First-principles data

rev-vdW-DF2 run on reaction of adsorbed cyclo[CCH2CHCHCCHCHCH] with adsorbed O to adsorbed cyclo[CCHCHCHCCHCHCH] and OH on Rh(100) finished: d(C–H) at the transition state for the bond being cleaved = 1.38 Å, TS H···O distance (bond formation) = 1.22 Å, imaginary frequency of the transition state (magnitude, rigid slab) = 1288 1/cm, Bader charge on the adsorbate in the transition state (net) = -0.99 e, ZPVE correction to the forward barrier height = -0.14 eV
rev-vdW-DF2 run on the reaction CH2CHCH(CH2)O* → CH2CCH(CH2)O* + H* on Ir(100) finished: d(C–H) at the transition state for the bond being cleaved = 1.51 Å, imaginary frequency of the transition state (magnitude, rigid slab) = 765 1/cm, Bader charge on the adsorbate in the transition state (net) = -0.60 e, ZPVE correction to the forward barrier height = -0.18 eV
rev-vdW-DF2 run on the reaction Ru(EtCp)(dmpd)* + O* → Ru(CH3C(CH2)CHC(CH2)CH2)(EtCp)* + OH* on Ru(10-15) precovered with 5.9 O per nm², 1.69 nm² cell, dmpd: 2,4-dimethylpentadienyl (remark: the barrier may be far too high, as the path may not begin at the reactant's lowest pose; the layer rearranges into a higher form than its reference, and a lower one may exist; the search may have missed a lower arrangement of the layer) finished: d(C–H) at the transition state for the bond being cleaved = 1.63 Å, TS H···O distance (bond formation) = 1.08 Å, imaginary frequency of the transition state (magnitude, rigid slab) = 428 1/cm, Bader charge on the adsorbate in the transition state (net) = -1.05 e, ZPVE correction to the forward barrier height = -0.22 eV
rev-vdW-DF2 run on the reaction cyclo[CCCHCHCH]* → cyclo[CCCCHCH]* + H* on Si/Ti-terminated Ti5Si3(0001) (remark: the program warned about an electronic state) finished: d(C–H) at the transition state for the bond being cleaved = 1.68 Å, imaginary frequency of the transition state (magnitude, rigid slab) = 1094 1/cm, Bader charge on the adsorbate in the transition state (net) = -2.26 e, ZPVE correction to the forward barrier height = -0.17 eV